Calculations on CoTa₆As₂ (space group No. 189) with r2SCAN yield a R(450 nm) of 50 %, a R(550 nm) of 54 %, a R(633 nm) of 54 % and a R(650 nm) of 55 %. Calculations on PdNiSrAs₂ (space group No. 129) with r2SCAN yield a partial DOS of Sr 4d states at EF per eV and Sr atom of 0.37, a partial DOS of Ni 3d states at EF per eV and Ni atom of 0.93, a partial DOS of Pd 4d states at EF per eV and Pd atom of 0.28, a partial DOS of As 4s states at EF per eV and As atom of 0.046 and a partial DOS of As 4p states at EF per eV and As atom of 0.49.